Simulation summary

Crystal  Space group  Theory  Formation energy [eV/atom]
Cd1 Pb3 Se1 Te3  R3m, No. 160  DFT-r2SCAN  -0.52